Calculations on Sc at the In position (Sc_In) in bixbyite indium sesquioxide (charge +1, spin 1/2, on the In site with 6 O at a mean 2.19 Å, about C1 symmetry, nucleus: In with 5 O at 2.08 to 2.19 Å, 2.52 Å from the atom with the most spin) with HSE06 yield a NQCC of ¹¹⁵In of -127 MHz, a nuclear quadrupole coupling asymmetry η of 0.64, an integrated spin magnetization in the atom's Voronoi volume of -0.007 electrons, a l = 0 projected spin population in the atom's PAW sphere of -0.010 electrons, a p contribution to the site's PAW-sphere spin magnetisation of -0.009 electrons and an integrated d spin density inside the atomic PAW sphere of 0.008 electrons. Calculations on the Hf–O complex (Hf_In–Oᵢ) in monoclinic indium gallium zinc oxide [P2/m, No. 10] (Ga and Zn ordered in rows, charge +2, spin 1/2, on the In site with 6 O at a mean 2.19 Å, about Cs symmetry, nucleus: In with 6 O at 2.16 to 2.24 Å, 4.76 Å from the atom with the most spin) with DD-PBE0 on HSE06 geometries yield a NQCC of ¹¹⁵In of 186 MHz and an integrated spin magnetization in the atom's Voronoi volume of 0.000 electrons.